According to r2SCAN meta-GGA, AgGe₂P₃(310) in Cmc2₁, orthorhombic has an E_surf of 0.57 J m-2. At the r2SCAN+rVV10 level, CdSn₂O₅(001) in C2/c, monoclinic shows an E_surf of 1.44 J m-2. At the r2SCAN meta-GGA level, Rh₃ZnGa₂(103) in P4/mmm, tetragonal shows an E_surf of 1.77 J m-2. According to r2SCAN meta-GGA, the (201) face of Ba₄Bi₂Cd₂O₁₀(O₂) in Cm, monoclinic (remark: may be polar) has an E_surf of 0.84 J m-2.